The reaction Ti(NMe2)4 → C8H23N4Ti* + H* (by C-H scission; Ti(NMe2)4 = tetrakis(dimethylamido)titanium) on Mo(110) (clean surface) (in-plane cell area 1.12 nm²) was studied in rev-vdW-DF2//r2SCAN+rVV10 (remark: not checked against measurements), where its ΔE_rxn (separated reactants → adsorbed products, surface annealed) equals -3.98 eV.